trigonal In2O3 (P-3m1) | DFT (PBE) | bulk modulus B 109 GPa [experiment: In2O3 (cubic bixbyite, Ia-3): bulk modulus 192.7 GPa (single crystal)]
orthorhombic CoAgSi2 (Pmc21), (100) plane strained biaxially by -3% | DFT (PBEsol) | unit cell dimension a 3.503 Å | unit-cell parameter b 5.910 Å | length of lattice vector c 5.215 Å | density 6.859 g/cm^3 | ⟨dNN⟩ 2.299 Å | shortest Co nearest-neighbour distance 2.225 Å
cubic VNi2Pb (Fm-3m) | revPBE (remark: doubtful: it includes the strain energy of another functional's geometry) | formation enthalpy 0.28 eV per atom
orthorhombic Pt5Al3 (Pbam), (001) plane strained biaxially by -1.2% | DFT (PBEsol) | distance from Pt to its farthest first-shell neighbor 3.177 Å | strain perpendicular to the (001) plane 1.397 %
cubic LaCoO3 (Pm-3m), P = 7.5 GPa | HSEsol (remark: doubtful) | magnetic moment per atom 0.00 μ_B/atom [experiment: LaCoO3 (phase not stated): saturation moment per atom 0.14 μB (epitaxial film under tensile strain)]
trigonal Ga4TeSe2S (P3m1), (0001) plane strained biaxially by -3% | PBE+D3(BJ) | volume per atom 24.0 Å³ per atom
orthorhombic ScB3N4 (Pmm2) | DFT (r2SCAN) | electronic DOS in a window of about ±0.2 eV centered on the Fermi energy 0.092 states/eV per atom
Mo3Pt (Pm-3m) | DFT (r2SCAN) (remark: doubtful) | average electron speed at the Fermi level 6.434 10⁵ m/s
tetragonal PbSrHf2O6 (P4/mmm) | HSE06@PBE | computed minimum direct energy gap 4.685 eV
rhombohedral V2WCo9 (R3m) | DFT (PBE) | highest spin magnetic moment among all atomic sites 0.000 μB
orthorhombic LiRh3 (Imm2), (100) plane strained biaxially by +1.6% | PET-MAD-S 1.6 (machine-learned potential) | volume per atom 13.5 Å³ per atom
monoclinic Cu2InAlO4 (C2/m), (001) plane strained biaxially by -0.5% | DFT (PBEsol) | lowest Γ-point phonon frequency excluding acoustic modes (imaginary reported as negative) 104.8 cm-1
trigonal Zn2Sc2S5 (P-3m1) | DFT (r2SCAN) | hole eff. mass (directional harmonic avg.) 1.022 m_e
antiperovskite Co3SnC, (001) in-plane biaxial strain of +2.4%, no out-of-plane cell relaxation | DFT (PBE) | electronic DOS in a window of about ±0.2 eV centered on the Fermi energy 0.762 states/eV per atom | spin polarisation of the electronic states near the Fermi level -29.00 % | highest spin magnetic moment among all atomic sites 0.737 μB | energy relative to the unstrained structure 17.91 meV atom⁻¹ | average in-plane stress (tensile positive) 10.08 GPa
trigonal Li2ClBr (P3m1), (0001) plane strained biaxially by +1% | DFT (PBEsol) | energy relative to the unstrained structure 0.438 meV atom⁻¹ | average in-plane stress (tensile positive) 0.310 GPa
orthorhombic Pb2ZrTiO6 (Pmm2) | DFT (PBE) | unit cell dimension a 4.034 Å | unit-cell parameter b 7.987 Å | length of lattice vector c 4.452 Å | density 7.519 g/cm^3 | ⟨dNN⟩ 2.044 Å
rhombohedral AgLiTa2O6 (R3) | DFT (PBE) | effective mass of electrons 1.02 m_e
rhombohedral Al2NP (R3m), (0001) plane strained biaxially by +2.4% | vdW-DF-cx | volume per atom 15.9 Å³ per atom
rock-salt LiCl (Fm-3m), (110) plane strained biaxially by +3% | DFT (r2SCAN) | computed electronic band gap 6.88 eV [experiment: unstrained LiCl (NaCl structure, Fm-3m): band gap 9.4 eV]
orthorhombic LaNiGa2 (Cmmm), P = 6 GPa | DFT (r2SCAN) | electronic DOS in a window of about ±0.2 eV centered on the Fermi energy 0.639 states/eV per atom
LaBiFe2O6 (R32) | DFT (PBEsol) | volume per atom 11.2 Å³ per atom
rhombohedral SbYS3 (R3c), P = 0.5 GPa | MACE-MPA-0 (machine-learned potential) | volume per atom 27.7 Å³ per atom
tetragonal SnSiGe2 (P-4m2), -3% [100] uniaxial strain, lateral dimensions fixed | GFN1-xTB (tight binding) | energy relative to the unstrained structure 8.252 meV atom⁻¹ | uniaxial stress (+ tensile, − compressive) -3.548 GPa
In3Al2BN6 (P31m), -0.5% uniaxial strain along [0001] | PET-MAD-S 1.6 (machine-learned potential) | energy relative to the unstrained structure 0.313 meV atom⁻¹ | uniaxial stress (+ tensile, − compressive) -1.688 GPa
GaS, sheet | DFT (PBEsol) | computed minimum direct energy gap 2.738 eV
rhombohedral KNaNb2O6 (R3) | DFT (PBEsol) | volume per atom 12.6 Å³ per atom
Lu3AsSe3 (R3m) | DFT (r2SCAN) | formation enthalpy -1.70 eV per atom
orthorhombic CoFe2V2O8 (Cmce) | DFT (r2SCAN) | magnetic moment per atom 0.85 μ_B/atom
tetragonal SnIBr (P4/nmm) | DFT (PBE) | density 4.913 g/cm^3 | ⟨dNN⟩ 3.274 Å | unit cell dimension a 5.392 Å | length of lattice vector c 7.568 Å | average of the 8 shortest interatomic distances from the Sn site 3.295 Å
HfRuCoNi (F-43m) | DFT (PBEsol) | formation enthalpy -0.13 eV per atom
wurtzite CdSe | DFT (PBE) | lowest Γ-point phonon frequency excluding acoustic modes (imaginary reported as negative) 35.48 cm-1
hexagonal HfNbN2 (P-6m2) | DFT (LDA) | electronic DOS in a window of about ±0.2 eV centered on the Fermi energy 0.336 states/eV per atom | average electron speed at the Fermi level 4.719 10⁵ m/s